First-principles data

1. charge-compensated Ba-doped tetragonal HfO2 (P42/nmc) with Ba on 3.12% of cation sites and vacancies on 1.56% of O sites, clamped to the polar phase's (001) plane at -1% biaxial strain, in its own lowest orientation, one quasi-random Hf31BaO63 cell: r2SCAN+rVV10 (remark: the tetragonal cell is distorted, and is tetragonal only on average) average effective coordination number of Ba 8.4, average bond length of Ba 2.619 angstrom, average effective coordination number of Hf 6.7, average bond length of Hf 2.132 angstrom, average effective coordination number of O 3.3, average bond length of O 2.136 angstrom
2. Ba-doped polar orthorhombic ZrO2 (Pca2₁) with Ba on 3.12% of cation sites and charge-compensating vacancies on 1.56% of O sites, clamped to the polar phase's (111) plane at -2% biaxial strain, in its own lowest orientation, one quasi-random Zr31BaO63 cell: r2SCAN+rVV10 average effective coordination number of Ba 6.9, average bond length of Ba 2.585 angstrom, average effective coordination number of Zr 6.6, average bond length of Zr 2.130 angstrom, average effective coordination number of O 3.3, average bond length of O 2.130 angstrom